First-principles data

Crystal, Symmetry, Method, Longest distance from V to its first shell of neighbours [Å]
CCrN2V2, Fmmm, PBEsol, 2.196